r²SCAN gives SrPd2GeSi (space group P4/nmm) an electrons per atom (filled shells, Pd 4d) of 9.3, a band centre from the Fermi level (filled shells, Pd 4d) of -3.71 eV, an electrons per atom (filled shells, Ge 4s) of 1.6, a band centre from the Fermi level (filled shells, Ge 4s) of -8.43 eV, an electrons per atom (filled shells, Ge 4p) of 2.9 and a band centre from the Fermi level (filled shells, Ge 4p) of -3.00 eV.
r²SCAN gives Na6(PO4)2·H2O (space group C2/c) an electrons per atom (filled shells, H 1s) of 0.4, a band centre from the valence band top (filled shells, H 1s) of -7.09 eV, an electrons per atom (filled shells, P 3p) of 1.1, a band centre from the valence band top (filled shells, P 3p) of -4.35 eV, an electrons per atom (filled shells, O 2p) of 5.1 and a band centre from the valence band top (filled shells, O 2p) of -2.20 eV.
r2SCAN+rVV10 predicts that LaTeCl (space group Pnma) has an electrons per atom (filled shells, La 5d) of 1.7, an electrons per atom (filled shells, La 4f) of 0.2, a band centre from the valence band top (filled shells, La 4f) of -1.85 eV, an electrons per atom (filled shells, Te 5s) of 1.7, a band centre from the valence band top (filled shells, Te 5s) of -10.10 eV and an electrons per atom (filled shells, Te 5p) of 4.5.
r2SCAN+rVV10 gives Ni(O2)2F2 (space group Pca21) an electrons per atom (filled shells, Ni 3d) of 8.1, a band centre from the valence band top (filled shells, Ni 3d) of -1.35 eV, an electrons per atom (filled shells, O 2p) of 3.8, a band centre from the valence band top (filled shells, O 2p) of -5.57 eV, an electrons per atom (filled shells, F 2p) of 5.7 and a band centre from the valence band top (filled shells, F 2p) of -3.19 eV.
r²SCAN gives MgPtSc2O6 (space group R-3) an electrons per atom (filled shells, Pt 5d) of 7.6, a band centre from the valence band top (filled shells, Pt 5d) of -3.64 eV, an electrons per atom (filled shells, Sc 3d) of 1.2, a band centre from the valence band top (filled shells, Sc 3d) of -3.42 eV, an electrons per atom (filled shells, O 2p) of 5.0 and a band centre from the valence band top (filled shells, O 2p) of -3.17 eV.
r²SCAN gives Rb4Tc6S13 (space group C2/c) an electrons per atom (filled shells, Rb 4p) of 6.0, a band centre from the valence band top (filled shells, Rb 4p) of -11.08 eV, an electrons per atom (filled shells, Tc 4d) of 5.7, a band centre from the valence band top (filled shells, Tc 4d) of -3.39 eV, an electrons per atom (filled shells, S 3p) of 4.5 and a band centre from the valence band top (filled shells, S 3p) of -3.23 eV.
r²SCAN predicts that TiPt12Sn3 (space group P4/mmm) has an electrons per atom (filled shells, Sn 5p) of 2.5 and a band centre from the Fermi level (filled shells, Sn 5p) of -5.54 eV.
r2SCAN+rVV10 gives C8H7BrN2 (space group P21/c) an electrons per atom (filled shells, C 2p) of 2.7, a band centre from the valence band top (filled shells, C 2p) of -5.22 eV, an electrons per atom (filled shells, H 1s) of 0.7, a band centre from the valence band top (filled shells, H 1s) of -5.92 eV, an electrons per atom (filled shells, N 2p) of 3.4 and a band centre from the valence band top (filled shells, N 2p) of -4.84 eV.
r²SCAN predicts that GdPt2In (space group P63/mmc) has an electrons per atom (filled shells, Gd 5d) of 2.1, a band centre from the Fermi level (filled shells, Gd 5d) of -2.92 eV, an electrons per atom (filled shells, Gd 4f) of 7.1, a band centre from the Fermi level (filled shells, Gd 4f) of -5.12 eV, an electrons per atom (filled shells, Pt 5d) of 9.0 and a band centre from the Fermi level (filled shells, Pt 5d) of -3.22 eV.
r2SCAN+rVV10 gives Bi2SbS4I (space group C2/m) an electrons per atom (filled shells, S 3p) of 4.6, a band centre from the valence band top (filled shells, S 3p) of -2.98 eV, an electrons per atom (filled shells, I 5p) of 5.4 and a band centre from the valence band top (filled shells, I 5p) of -1.83 eV.
r2SCAN+rVV10 predicts that CsSnSbSe3 (space group P21/m) has an electrons per atom (filled shells, Cs 5p) of 6.0, a band centre from the valence band top (filled shells, Cs 5p) of -9.18 eV, an electrons per atom (filled shells, Sn 5s) of 1.6, a band centre from the valence band top (filled shells, Sn 5s) of -6.37 eV, an electrons per atom (filled shells, Sn 5p) of 2.1 and an electrons per atom (filled shells, Sb 5s) of 2.0.
r²SCAN gives K2SrGeO4 (space group I-4) an electrons per atom (filled shells, O 2p) of 5.2 and a band centre from the valence band top (filled shells, O 2p) of -1.18 eV.